When an In atom (neighbours O at 2.08, 2.13, 2.14, 2.41 and 2.58 Å; nearest metal Ga at 3.10 Å; 1.93 Å from the defect) with the most spin in its sphere at an O vacancy with one H 3.2 Å away (charge 0; as H on metal; the missing O was bonded to 3 In and 1 Ga; the metals nearest to the vacant site are In at 1.9 Å, Zn at 2.1 Å, In at 2.3 Å, Ga at 3.0 Å and Ga at 3.5 Å) in InGaZnO4 in a low-density amorphous state at 5.53 g/cm³ is calculated with r2SCAN meta-GGA (remark: a learned potential made the glass; this form is never the stable one in HSE06), the integrated s spin density within the atom's PAW sphere is 0.122 electrons, the p-projected spin density integrated over the atomic PAW sphere is 0.063 electrons and the d-orbital spin population in the atom's PAW sphere is 0.003 electrons.